Computed values

r²SCAN on HSE06 geometries gives the H interstitial paired with a vacant N site in h-boron nitride (P63/mmc) (at the measured lattice, charge +1, spin 1/2, about Cs symmetry, nucleus: B with 3 N at 1.44 to 1.49 Å, 2.43 Å from the atom with the most spin, mean of 2 alike) (remark: this charge is never the stable one; in a test radical the isotropic part was over 25% off the all-electron value) an a_iso(¹¹B) of 7.10 MHz and an axial part b of the boron-11 hyperfine tensor (where A∥ = a + 2b) of 0.88 MHz.